First-principles data

With r²SCAN+rVV10, we obtain for a surface Al atom (bonded to 4 N, and to Ga of the adsorbate; 1.0 Å below the adsorbate-free surface's top heavy atom) beside reacted GaMe3 (split into CH3Ga (on Al and N) and 2 × CH3 (on Al)) on bare AlN(10-10) (coverage 1.08 per nm²) (remark: other products may be lower) a shortest Al–N bond length of 1.82 Å, a d_max(Al–N) of 1.89 Å and a distance from surface Al to the bonded Ga atom of the adsorbate of 2.49 Å.
Calculations on an Al atom (bonded to 3 N, and to N of the surface) of intact adsorbed Al(NMe2)3 on (0001) surface of β-Si3N4 with NH2 and NH coverages of 6.0 and 6.0 nm⁻² (surface concentration Γ = 0.67 nm⁻²) with r²SCAN+rVV10 yield a shortest Al–N bond length of 1.83 Å, a d_max(Al–N) of 1.85 Å, an adsorbate–substrate bond distance d(Al–N) of 2.00 Å and a height along the surface normal, measured from the adsorbate-free slab's topmost heavy atom of 2.0 Å.